{"formula": "AgCd2InS4 (silver cadmium indium sulfide)", "sg": "Cm", "xc": "phonons at Γ and the response to a field (r²SCAN+rVV10)", "static permittivity, as AMSET was given it": 9.7, "polar phonon's effective energy [meV]": 29}
{"formula": "cesium trivanadate", "sg": "P2_1/m", "case": "temperature: 300", "xc": "Boltzmann equation in r²SCAN+U", "mean lattice thermal conductivity at 300 K by the Boltzmann equation in r2SCAN+U [W/(m K)]": 1.62, "lattice thermal conductivity in its worst direction at 300 K by the Boltzmann equation in r2SCAN+U [W/(m K)]": 0.83, "ratio of the best direction's lattice thermal conductivity to the worst's at 300 K by the Boltzmann equation in r2SCAN+U": 2.53, "mean width of the phonons, as a share of their frequency, in r2SCAN+U at 300 K [%]": 2.5, "share of the lattice thermal conductivity that is tunnelling between modes in r2SCAN+U at 300 K [%]": 18}
{"formula": "ThBiSb (thorium bismuth antimonide)", "sg": "I4/mmm", "xc": "DFT-PBEsol", "net moment [μB/atom]": 0.00}
{"formula": "intermetallic La3Ag", "sg": "R-3c", "xc": "r²SCAN+rVV10", "computed band gap [eV]": 0.00}
{"formula": "Sr8Ti8N15", "sg": "P-4m2", "xc": "DFT-r2SCAN", "energy of formation [eV/atom]": -1.56}
{"formula": "Fe3Rh", "sg": "Fm-3m", "case": "(211) surface", "xc": "DFT-r2SCAN", "work function [eV]": 4.18}
{"formula": "B4As3P", "sg": "P-4m2", "case": "temperature: 300", "xc": "Boltzmann equation in r²SCAN", "mean lattice thermal conductivity in r2SCAN at 300 K [W/(m K)]": 403.9, "lattice thermal conductivity in its worst direction at 300 K by the Boltzmann equation in r2SCAN [W/(m K)]": 262.52, "ratio of the best direction's lattice thermal conductivity to the worst's at 300 K by the Boltzmann equation in r2SCAN": 1.81, "mean width of the phonons, as a share of their frequency, at 300 K by the Boltzmann equation in r2SCAN [%]": 0.07, "share of the lattice thermal conductivity that is tunnelling between modes at 300 K by the Boltzmann equation in r2SCAN [%]": 0.03}
{"formula": "GaAl4B6 (gallium aluminum boride)", "sg": "R-3m", "case": "spin-orbit: if heavy", "xc": "DFT-r2SCAN", "phonon-limited resistivity at 300 K along the best direction in r2SCAN, with any correction for spin-orbit coupling [μΩ cm]": 6.45, "ratio of the highest to the lowest resistivity by direction in r2SCAN, with any correction for spin-orbit coupling": 1.97, "phonon-limited resistivity at 77 K by Ziman's formula in r2SCAN, with any correction for spin-orbit coupling [μΩ cm]": 0.90, "rise of the phonon-limited resistivity with temperature at 300 K in r2SCAN, with any correction for spin-orbit coupling [% per K]": 0.430, "Drude lifetime of the electrons at 300 K in r2SCAN, with any correction for spin-orbit coupling [fs]": 8.3, "plasma energy in r2SCAN, with any correction for spin-orbit coupling [eV]": 8.74}
{"formula": "W3O7N", "sg": "Amm2", "xc": "DFT-r2SCAN", "width of the clear window above the lowest plasmon [eV]": 0.83, "width of the hyperbolic range of photon energy [eV]": 0.28, "chroma C*": 15, "lightness L*": 42, "redness a*": 1, "yellowness b*": -15}
{"formula": "Fe9Al3S16 (iron aluminum sulfide)", "sg": "P-4m2", "xc": "DFT-r2SCAN", "volume [Å³/atom]": 18.0}
{"formula": "ZnAlAsSe", "sg": "R3m", "case": "(11-20) surface", "xc": "r²SCAN+rVV10", "surface energy [J/m2]": 0.77}
{"formula": "Ba13GeO14", "sg": "P21/m", "xc": "DFT-r2SCAN", "energy of formation [eV/atom]": -2.67}